{"formula": "Al4La3Si6", "sg": "P-3m1", "case": "Ba-for-La substitution (6-fold site), on 1 of 12 sublattice sites", "xc": "DFT (PBEsol)", "density of states within about 0.4 eV of the Fermi level [states/eV per atom]": 0.342}